r2SCAN run on Fe2CoPt (space group Fm-3m) finished: formation energy = -0.2 eV atom⁻¹
r2SCAN+rVV10 run on SnNb3CsSb2 (space group C2/m, #12) finished: formation energy = -0.4 eV atom⁻¹
r2SCAN run on Cu4Dy4K2S9 (space group C2/m, #12) finished: formation energy = -1.7 eV atom⁻¹
r2SCAN+rVV10 run on silver (space group P-3m1, #164) finished: formation energy = 0.1 eV atom⁻¹
r2SCAN run on Fe4KB4 (space group P4_2/n, #86) finished: formation energy = 0.1 eV atom⁻¹
r2SCAN run on V2O5 (space group P4/n) finished: formation energy = -2.5 eV atom⁻¹; vs experiment: V2O5 (Pmmn): formation enthalpy = -370.6 kcal/mol, or -2.296 eV/atom (298.15 K)
r2SCAN run on TiGeF6 (space group P-1, #2) finished: formation energy = -3.1 eV atom⁻¹
r2SCAN+U run on MoCrAlO6 (space group P4_2nm, #102) finished: formation energy = -2.4 eV atom⁻¹
r2SCAN run on ScAl2Si2 (space group P-3m1) finished: formation energy = -0.3 eV atom⁻¹
r2SCAN+rVV10 run on ZnMgCuTe3 (space group P-1, #2) finished: formation energy = -0.4 eV atom⁻¹
r2SCAN run on Ga7InMg4Te16 (space group P-4, #81) finished: formation energy = -0.6 eV atom⁻¹
r2SCAN run on Ti5Sn4 (space group P63/mcm) finished: formation energy = -0.4 eV atom⁻¹